Simulation summary

formula	space group	system	functional	remark	result
monoclinic molybdenum carbide (Mo₆C₅)	C2/m	-	SCAN	-	density of states within about 0.4 eV of the Fermi energy 0.413 states/eV per atom
MoAl5	P6322	-	LDA	-	density of states within about 0.4 eV of the Fermi energy 0.199 states/eV per atom
orthorhombic copper zinc oxide (CuZn₆O₇)	Imm2	-	LDA	doubtful	density of states within about 0.4 eV of the Fermi energy 0.279 states/eV per atom
cubic cobalt nickel silicide (CoNi₃Si₈)	Pm3̄m	+0.75% equibiaxial strain in (001)	PBEsol	doubtful	density of states within about 0.4 eV of the Fermi energy 0.175 states/eV per atom
monoclinic ordered Ga₀.₁₂₅Al₀.₈₇₅As	C2/m	ε_[100] = -1.5%, uniaxial	WC	-	density of states within about 0.4 eV of the Fermi energy 0.214 states/eV per atom
hexagonal Cu₃S₂Se	P6̄m2	ε_[0001] = +1.2%, uniaxial	LDA	-	density of states within about 0.4 eV of the Fermi energy 0.302 states/eV per atom; strain energy E_s 1.187 meV atom⁻¹; stress along the uniaxial loading direction (positive for tension) 1.862 GPa
La2CoIn5Ga5	I-4m2	-0.5% biaxial strain in the (100) plane	PBEsol	-	density of states within about 0.4 eV of the Fermi energy 0.386 states/eV per atom
cubic Fe-Ru compound FeRu	Fd3̄m	-	LDA	not the ground state	density of states within about 0.4 eV of the Fermi energy 1.407 states/eV per atom; max. atomic spin moment m_s 0.000 μ_B